Simulation summary

crystal  space group  theory  E_f [eV per atom]
Al4CaBaSe4Te4  C222  MACE-MPA-0 (machine-learned potential)  -1.0